Simulation summary

compound, case, functional, remark, shortest bond length Al-Al [Å], longest bond length Al-Al [Å], bond length Al-Ru (to the adsorbate) [Å]
bare Al(111) slab, "surface Al atom (bonded to 9 Al, and to Ru of the adsorbate; 0.2 Å above the adsorbate-free surface's top heavy atom; one of 3 alike) beside the adsorbed product of the step Ru(dmbd)(CO)3 → Ru(dmbd)(CO)2* + CO* (dmbd = 2,3-dimethylbutadiene), surface concentration Γ = 0.91 nm⁻²", r2SCAN+rVV10, the product may have lower forms, 2.79, 3.00, 2.88